* α-In2Se3-type AlInSe3 QL, atomic order Se-Al-Se-In-Se (bottom first), reversed state with the fourfold cation uppermost, in-plane lattice held at the polar value, polar state having the fourfold cation beneath: r2SCAN+rVV10 (remark: not checked against measurements) d_min(Al–Se) for Al with CN = 6 2.54 Å, longest Al–Se bond length (6-fold coordinated Al) 2.72 Å, d_min(In–Se) for In with CN = 4 2.52 Å, longest In–Se bond length (4-fold coordinated In) 2.61 Å